Computed values

Compound  Symmetry  Case  Method  Remark  Result
corundum (aluminium oxide)  -  complex formed by an interstitial Cu atom and Zn incorporated on the Al sublattice, charge +1, spin 1/2, about C1 symmetry, nucleus: O with 3 Al at 1.85 to 2.03 Å, 1 Cu at 1.96 Å and 1 Zn at 2.13 Å, 1.96 Å from the atom with the most spin  HSE  -  ¹⁷O principal hyperfine coupling constant (smallest in magnitude) -18.4 MHz; ¹⁷O principal hyperfine coupling constant (middle by magnitude) -18.5 MHz; oxygen-17 hyperfine interaction tensor eigenvalue farthest from zero -60.7 MHz; A_iso^core(¹⁷O) 10.7 MHz
In-Zn-O in the amorphous phase (In:Zn at. ratio 1:5)  -  Zn atom (bonded to 4 O; 3.02 Å from the defect) at interstitial H (charge -1; as a hydroxyl; nearest metals Zn at 2.4 Å, Zn at 2.6 Å, Zn at 2.7 Å, Zn at 2.9 Å and Zn at 3.0 Å)  r²SCAN  such values missed their lab check; a learned potential made the glass; it may ionize in a larger cell; metals trap two of the electrons, and in HSE06 such forms are almost never as stable as charge +1  ⁶⁷Zn quadrupole coupling constant (C_Q) 13.8 MHz; asymmetry parameter η of the electric field gradient tensor 0.20
reaction Al(C2H5)(dmap)* → Al(C2H5)* + dmap* on Al/Cu-terminated η2-CuAl(001) (axes b < c < a)  -  dmap: 1-dimethylamino-2-propoxide  rev-vdW-DF2  this method puts whole depositions too far uphill  reaction energy at infinite separation of the adsorbed species 0.33 eV
one C atom on freestanding graphene with a single-ring hole passivated by 6 H atoms, one on each rim atom  -  -  r2SCAN+rVV10  a lower site may be missing; only between two bound sites, not for getting free; leaving the opening costs more; changing places with one of the sheet's atoms may be far easier  zero-point correction to the barrier for crossing the sheet from where the species lands -0.06 eV
titanium disilicide (TiSi2)  Fddd  vacancy-assisted Be migration, on the Si sublattice, in a pair with one Si vacancy, cell setting with a < b < c  RPBE on r2SCAN geometries  not checked against measurements; activation energies built on it missed their lab check  activation energy for migration in three dimensions 0.67 eV; E_saddle,max (solute hops) − E_min (solute–vacancy pair) 0.67 eV
an O vacancy in amorphous In-Zn oxide (In:Zn = 1:1)  -  162-atom sample no. 4  HISS + transition-state theory with r2SCAN prefactors  a learned potential made the glass; not checked against measurements  log10 of the defect diffusion coefficient in cm²/s at 200 °C, with the Fermi level at the CBM and trapping at charge 0 -18.6; log10 of the defect diffusion coefficient in cm²/s at 300 °C, with the Fermi level at the CBM and trapping at charge 0 -15.6
amorphous In-Ga-Zn oxide (In:Ga:Zn = 3:1:1)  -  O atom (bonded to 3 In and 1 Zn; 2.76 Å from the defect) at an O vacancy (charge +2; the missing O was bonded to 3 In; nearest metals In at 2.2 Å, In at 2.5 Å, In at 3.1 Å, Ga at 3.5 Å and In at 3.5 Å)  LAK on r2SCAN geometries  such values missed their lab check; a learned potential made the glass  ¹⁷O quadrupolar coupling constant C_Q 3.36 MHz
glassy SiO_x at x = 1.75 (Si40O70 structural model)  -  reaction Si-Si + HCl → Si-Cl + H-Si of one molecule with one Si-Si bond, at one 2.38 Å bond picked as typical, with the attacked Si bonded to 3 O and 1 Si, and the leaving Si to 3 O and 1 Si at angles of 107°, 108° and 118° to the bond, before the molecule comes  r2SCAN+rVV10  the glass is a bond-switching model  partial charge of the attacked silicon from Bader analysis 2.44 e; QTAIM charge of the leaving Si atom 2.54 e
monoclinic HfO2  P21/c  Sn on Hf's site next to interstitial H, net spin 1 μB at charge -2 and 0 μB at charge -3  HISS + one-dimensional multiphonon theory with HSE06 coupling  one charge is never the lowest (negative U); the pair isn't bound at some charges; such values missed their lab check badly, and real capture can be far faster  direct multiphonon electron capture cross-section at 300 K, charge state -2 1.8e-18 cm²
α-quartz silicon dioxide  -  oxygen divacancy, total magnetization (μB): 1 for q = +3, 0 for q = +2, metastable minimum for q = +2  DD-r2SCAN  one charge is never the lowest (negative U); an unsure charge correction  trap level E_t − E_v (+2/+3) 3.87 eV; trap depth E_c − E_t (+2/+3) 6.71 eV
zb-ZnS(110), bare  -  etch step COF2(g) → COF (on 1 S) + F (on 1 Zn) (COF2 breaking its C-F bond), in-plane supercell area: 1.22 nm2  rev-vdW-DF2//r2SCAN+rVV10  not checked against measurements  ΔE_ads before reaction (negative if bound) -0.41 eV; reaction energy from the separated reactants to the product 0.01 eV
Ga-Zn-O in the amorphous phase (Ga:Zn at. ratio 1:5)  -  O atom (of a hydroxyl; neighbours Zn at 1.97 Å (which has 4 O), Zn at 1.98 Å (4 O), Zn at 2.46 Å (5 O); H at 0.971 Å; 0.97 Å from the defect) at interstitial H (charge +1; as a hydroxyl; nearest metals Zn at 2.3 Å, Zn at 2.3 Å, Zn at 2.5 Å, Zn at 2.6 Å and Zn at 2.6 Å), spectral broadening 1 eV, measured ZnO peak used as the energy calibration standard  LAK with a full core hole on r2SCAN geometries  such values missed their lab check; a learned potential made the glass  oxygen K-edge XAS onset (0.25 Mb cross-section threshold) 533.44 eV; centroid energy of the O K-edge absorption spectrum between 528 and 548 eV 539.38 eV; O K-edge XAS peak position (1st of 2 peaks) 538.0 eV; photon energy of O K-edge absorption peak 2 of 2 544.1 eV
(10-10) surface of AlN with one NH2 group bound to each outermost aluminum atom and one hydrogen atom to each outermost nitrogen atom  -  N atom (in C3H10AlN2O; bonded to H, N and Al; accepting an H bond from N) of the adsorbed product of the step N-AlMe(OiPr)* + N2H4 → N-Al(OiPr)(NHNH2)* + CH4 (earlier: AlMe2(OiPr) monomer binds at N-H and loses Me as CH4), adsorbate coverage of 1.08 per nm²  r2SCAN ΔSCF on r2SCAN+rVV10 geometries  its lab check passed, but had no case like this; the product may have lower forms  binding energy E_b of the nitrogen 1s level with respect to the vacuum level of the surface without adsorbates (calibrated to one measured line) 402.75 eV; ΔE_B(N 1s) relative to the substrate line 1.89 eV; N 1s initial-state shift vs. the substrate line 0.85 eV; final-state (screening) contribution to the N 1s binding energy shift from the substrate line 1.04 eV
the reaction Co(tmeda)(CH3)Cl* + H* → Co(tmeda)Cl* + CH4* on Co(0001)  -  tmeda: tetramethylethylenediamine  harmonic transition-state theory on optB88-vdW//rev-vdW-DF2  the same calculation in rev-vdW-DF2 missed its lab check on barriers; the barrier may be far too high, as the path may not begin at the reactant's lowest pose; only an estimate, as no saddle converged; further bonds break past the saddle  lg(k_f/s⁻¹) at 200 °C, site-normalised, unit coverages -4.0; lg(k_f/s⁻¹) at 300 °C, site-normalised, unit coverages -1.1; lg(k_f/s⁻¹) at 400 °C, site-normalised, unit coverages 0.9
initially bare cubic TaN(100), after replacing 1.3 N per nm² by 2 O each  -  removal of one surface atom as NO(g), 0.77 nm² cell  r2SCAN+rVV10  not checked against measurements; a rebuilt layer, which a real surface needn't reach; an upper bound; r2SCAN+rVV10's magnetism here may be an artefact; the starting surface has a lower form  removal energy of the most easily removed site found, with surface species providing any ligands 9.20 eV
monoclinic gallia  -  complex formed by S incorporated on the O sublattice and N incorporated on the O sublattice, charge +3, on the O site with 3 Ga at 1.84 to 1.94 Å, atom: N with 1 S at 1.62 Å and 3 Ga at 1.95 to 2.26 Å, part of the defect  r2SCAN ΔSCF  such values missed their lab check  N 1s BE shift referenced to the nitrogen-on-oxygen defect with charge -1 3.48 eV; initial-state contribution to the N 1s core-level shift relative to substitutional N on the O site in charge state -1 3.43 eV; final-state relaxation contribution to the N 1s BE shift (reference: N on the O sublattice at charge -1) 0.05 eV
gallium(III) phosphide (GaP)  -  complex formed by a Ga vacancy and Si incorporated on the Ga sublattice, charge -1, spin 1/2, about C1 symmetry, nucleus: P with 3 Ga at 2.35 Å, with the most spin  HSE  the isotropic part lacks core polarization  A_iso(³¹P) 495 MHz; axial hyperfine parameter b of phosphorus-31 (with A∥ = a + 2b) 209 MHz
In-Ga-O in the amorphous phase (In:Ga at. ratio 3:1)  -  In atom (bonded to 5 O; to 6 O without the defect; 2.47 Å from the defect) at an O vacancy (charge 0; the missing O was bonded to 4 In; nearest metals In at 1.5 Å, In at 2.2 Å, In at 2.2 Å, In at 2.5 Å and In at 3.7 Å)  HSE06 on r2SCAN geometries  such values missed their lab check, which had only other elements; a learned potential made the glass  QCC C_Q for In-115 289 MHz
Ge dangling bond back-bonded to three Ge atoms near the SiO2/Ge(001) interface  -  1.1 Å into the Ge from interface 2, total charge 0, reaction: Ge-H → bare Ge + H in a nearby bond  r2SCAN + transition-state theory with a kT/h prefactor  one path at one site in one model; not checked against measurements  common logarithm of the forward rate coefficient in s⁻¹, with zero-point correction, at 125 °C -10.4; common logarithm of the forward rate coefficient in s⁻¹, with zero-point correction, at 400 °C -0.6
overall reaction 2 Zr[N(CH3)2]4(g) + 3 Al(CH3)3(g) → Zr2Al3(s) + 8 CH3NCH2(g) + 4 H2(g) + 9 CH3(g)  -  -  rev-vdW-DF2  this method missed its lab check, putting depositions too far uphill  ΔE_elec of reaction 26.59 eV; reaction free energy at 200 °C with each gas at 1 bar 14.24 eV; reaction free energy at 300 °C with each gas at 1 bar 12.10 eV; reaction free energy at 400 °C with each gas at 1 bar 9.96 eV
interstitial hydrogen near the interface between nitrided SiO2 and 4H-SiC(11-20)  -  2.3 Å inside a-SiO2 from interface 1, coordinated by 1 N (q = +1) or 1 Si (q = -1)  TASK  one site in one model; its depth differs with its charge; the same calculation in HSE06 missed its lab check  +1/-1 trap level above the valence band edge of 4H-SiC 2.37 eV
Co_5/CH3–Si(111) (one CH3 on each top-layer Si atom)  -  not reacted with the substrate  r2SCAN+rVV10  this method missed its lab check; may include a change of the surface itself; an atom lies within the surface; the lowest form lies wholly beneath the top layer; the flat form isn't level  energy of the heaped or upright form relative to the flat-lying form -0.01 eV
Cl* on Co/Si-terminated CoSi(100) with 3.4 CH2CHCH2* per nm²  -  periodic surface cell of 1.17 square nanometres  rev-vdW-DF2  -  net Bader charge of the adsorbate -0.57 e; adsorption-induced work function shift Δφ 0.39 eV; highest harmonic vibrational frequency of the adsorbate 241 1/cm
β-Si3N4(0001) with 6.0 NH2 and 6.0 NH per nm²  -  band of the Si-N stretch of NH2 bonded to Si (3 modes per cell) at the reacting site before the step N-H* + HfCp(NMe2)3 → N-Hf(C5H5)(NMe2)2* + HNMe2, 1.5 nm² cell  r2SCAN+rVV10  not checked against measurements  infrared intensity per cell for polarization perpendicular to the surface 71 km/mol
amorphous Y2O3  -  reaction Y-O + HCl → Y-Cl + H-O of one molecule with one Y-O bond, at one 2.32 Å bond picked for a low transition state, with the attacked Y bonded to 6 O, and the leaving O to 3 Y at angles of 96° and 131° to the bond  r2SCAN+rVV10  this method missed its lab check on reaction energies; a learned potential made the glass; other bonds change too; the search is unsure in glasses with a metal; the molecule falls apart with no barrier  change in Gibbs free energy on reaction at 1 bar per gaseous species and 25 °C -0.76 eV; change in Gibbs free energy on reaction at 1 bar per gaseous species and 400 °C -0.16 eV; change in Gibbs free energy on reaction at 1 bar per gaseous species and 900 °C 0.61 eV
B diffusion along the (10-11)[1-210] symmetric tilt grain boundary in hcp Ru  -  -  GGA-PBEsol  the same calculation in r2SCAN missed its lab check  diffusion activation energy along [1-210], including any defect formation 1.19 eV; diffusion activation energy along [10-1-2], including any defect formation 2.18 eV; minimum activation energy over directions, referenced to bulk diffusion -0.62 eV; activation enthalpy of s·δ·D_gb relative to volume diffusion, lowest-energy direction -1.17 eV
acac loss from adsorbed Ir(C2H4)(acac), giving Ir(C2H4)* + acac*, on Ir(100)  -  acac: acetylacetonate  harmonic transition-state theory on RPBE//rev-vdW-DF2  the saddle is mainly another motion than the bond's breaking  log10(k_f/s⁻¹) at 200 °C 10.7; log10(k_f/s⁻¹) at 300 °C 11.0; log10(k_f/s⁻¹) at 400 °C 11.3; log₁₀(k_−1/s⁻¹), reverse step, per site with θ = 1 for each reacting adsorbate, T = 300 °C 7.8
tungsten diffusing through bulk molybdenum  -  -  GGA-PBEsol  the same calculation in r2SCAN missed its lab check  E_a (diffusion, incl. any defect formation) 4.47 eV
non-crystalline InGaZnO4  -  reaction Ga-O + NH3 → Ga-NH2 + H-O of one molecule with one Ga-O bond, for one 1.91 Å Ga–O bond chosen for a low-energy transition state, attacked Ga bonded to 5 O, leaving O bonded to 2 Ga and 1 In at 104° and 105° to that bond  PBE0-D3(BJ) on r2SCAN+rVV10 geometries  not checked against measurements; a learned potential made the glass; other bonds change too; the search is unsure in glasses with a metal  E(pre-reaction complex) − E(empty glass) − E(free molecule) -0.84 eV
displacement of 3 H2O from [Ge(H2O)4]²⁺(aq) by C2O4²⁻(aq) to form [Ge(C2O4)(H2O)](aq)  -  ligand, in any protonation state: oxalate  r2SCAN-D4/SMD//B3LYP-D4 with no outer waters  the same calculation in ωB97M-V/SMD missed its lab check; the method's mean absolute error on like measurements is 10.1 log units  log10 of the association constant at 25 °C 27.8
CdF2(111)  -  reaction Cd* + 2 F* + 2 H(Me2amd)(g) → Cd vacancy + Cd(Me2amd)2(g) + 2 HF(g) (Me2amd = N,N'-dimethylacetamidinate) at a top Cd atom (originally bonded to 7 F), 1.50 nm² cell  ωB97M-V//r2SCAN+rVV10  r2SCAN+rVV10 missed its lab check on which materials etch  overall reaction energy per removed atom 4.58 eV
hydrogen-passivated Si0.5Ge0.5(100)-2×1 surface with a single H bonded to every dimer atom  -  etch step (*Ge)(*Si)(*SiH)Ge(OH) + H2O(g) + H2O(g) → (*Ge)(*Si)Ge(OH)2 + *SiH2 + H2O(g) (H2O breaking the Ge-Si dimer bond, with a second H2O as the proton's relay), bond cleavage at the Ge initially bound to O (1.81 Å), Si (2.40 Å), Si (2.48 Å) and Ge (2.45 Å), the broken bond being 2.48 Å long, 1.22 nm² cell  r2SCAN+rVV10  its k-points omit Γ, so the gap may be too wide; one random arrangement of the alloy  energy of the highest occupied state of the initial slab, referenced to vacuum -5.05 eV; energy of the lowest unoccupied state of the initial slab, referenced to vacuum -3.40 eV; E_HOMO − E_vac of the slab (after the step, any gaseous product desorbed) -4.93 eV; vacuum-referenced energy of the slab's lowest unoccupied state after reaction and desorption of any volatile product -3.21 eV